Computed values

MgCl2(10-14), top Mg atom (originally bonded to 5 Cl) carrying 1 CH3COO (the surface has 1 Cl fewer), 1.56 nm² cell by r2SCAN+rVV10 => Bader charge of the Mg atom 1.74 e, total Bader charge of the ligands -0.91 e, outward displacement of the Mg atom -0.17 Å, length of the Mg atom's shortest bond to the surface 2.38 Å, number of the Mg atom's remaining bonds to the surface 4